DFT results

Formula	Space group	Case	Functional	Remark	Result
Al2 Br2 Ga1 Se3	P-3m1	-	r2SCAN+D4	-	mean atomic volume 27.0 Å3/atom
Li2 P3 Zr2	R-3m	-	r²SCAN	-	mean atomic volume 17.4 Å3/atom
As2 K1 Zn2	I4/mmm	-	isotropic Eliashberg theory in PBEsol	-	isotropic Eliashberg T_c 0.0 K
ZnGeCl4	P21/c	-	r2SCAN+D4	-	formation energy -1.14 eV/atom
K1 Mn2 P1 Se1	Cmcm	-	r2SCAN+rVV10	-	magnetic moment 0.00 μ_B/atom
Na1 Rb1 Te1	Pnma	-	HSE06+D3	-	formation energy -1.18 eV/atom
Rb2TeI2Cl4	P-1	gap: HSE06, wavelength: 589, thickness: 500	r2SCAN+rVV10 with independent particles and HSE06's gap, where absorption reaches 1 per μm	by direct transitions alone, 0.39 eV above the indirect gap	photon energy at which the absorption coefficient reaches 1 μm⁻¹ 2.88 eV
Fe1 O4 Ru1 Sr2	I4/mmm	-	HSE06	-	calculated E_gap 1.31 eV
defect chalcopyrite HgGa2S4	I-4	-	r2SCAN+rVV10	-	lowest zone-centre optical mode frequency 57 cm^-1; maximum zone-center phonon frequency with LO-TO splitting 392 cm^-1
Ac1 Al1 O4 Sr1	I4mm	-	r²SCAN	-	formation energy -3.41 eV/atom
Ge1 Li2 Zn1	P63/mmc	-	r²SCAN	-	intrinsic resistivity at 300 K 27.5 μΩ-cm
Na1 Sb1 Zn1	Pnma	-	HSE06+D3	-	formation energy -0.41 eV/atom
La1 O3 Y1	R3c	-	PBE	-	calculated minimum direct band gap 4.43 eV
PdThN	P4/nmm	-	r2SCAN+rVV10	-	transport spin polarization (negative if minority spins dominate) 0.0 %; rms Fermi velocity 7.41 10⁵ m/s; ω_p,min over all directions 0.73 eV; ρλ figure of merit 25.0 10⁻¹⁶ Ω m²; (ρλ)_min (best transport axis) 16.9 10⁻¹⁶ Ω m²; resistivity × electron MFP, worst axis 750.0 10⁻¹⁶ Ω m²
Ge1 Ir1 Li1 Ni1	F-43m	-	r²SCAN	-	mean atomic volume 12.0 Å3/atom
Ge1 Ni2 Sr1	P63/mmc	-	r2SCAN, from the optical spectrum	-	plasma frequency of the Drude term 5.34 eV